Crystal; System; Theory; Remark; Bulk energy change from the unstrained monoclinic (P21/c) phase to the parent crystal at the slab's strain [meV per cation]
freestanding (100)-oriented tetragonal HfO₂ (P42/nmc) thin film with a thickness of 8 cation layers; indexed using lattice parameters 3.6, 3.6 and 5.2 Å, applied biaxial strain of +3%, nothing adsorbed; LDA on r2SCAN+rVV10 geometries; not checked against measurements; 203.5
a free-standing (001) film of 6 cation layers cut from polar orthorhombic (Pca21) ZrO2; polar axis c, at +3% biaxial strain, with 1 × (OH⁻ added on the positive face and H⁺ added on the negative face) per 28 Å² cell; LDA on r2SCAN+rVV10 geometries; not checked against measurements; 167.6
freestanding (112)-oriented tetragonal Hf₀.₅Zr₀.₅O₂ (P42/nmc) thin film with a thickness of 8 cation layers; clean film at a biaxial strain of +3%, Hf planes alternating with Zr planes, indexed to a 3.6 × 3.6 × 5.2 Å bulk cell; LDA on r2SCAN+rVV10 geometries; not checked against measurements; 160.0